With HSEsol, we obtain for the (100) face of Mg3Hf2TiN6 [C2/m, no. 12] (thickness t = 19.8 Å) an ionization energy of 4.5 eV.
Calculations on the (001) face of AuCuSeS3 [P21/m, no. 11] (thickness t = 22.9 Å) with DFT-HSE06 yield an ionization energy of 5.6 eV.
With DFT (LDA), we obtain for the (100) face of Mg2HfO4 [C2/m, no. 12] (thickness t = 15.8 Å) an ionization energy of 6.4 eV.
With HSE12, we obtain for the (110) surface of Ca2AuBi [Fm-3m] (5.3 Å film) an ionization energy of 3.4 eV.